First-principles data

compound & space group & case & theory & remark & surface energy [J/m2] \\
\hline
monoclinic Nb5 V1 & C2/m & (100) slab, d$_{slab}$ = 19.4 Å & PET-MAD-S 1.6 (machine-learned potential) & - & 2.38 \\
hexagonal Co6 Hf1 Si6 & P6/mmm & (10-11) slab, d$_{slab}$ = 7.3 Å & HSE06 & doubtful: it includes the strain energy of another functional's geometry & 2.34 \\
BaPtIn3 & P4/nmm & (100) surface, 9.6 Å film & vdW-DF3-opt1 & doubtful: it includes the strain energy of another functional's geometry & 0.81 \\
NbPt2 & Immm & (110) surface, 4.6 Å film & PBEsol & - & 2.04 \\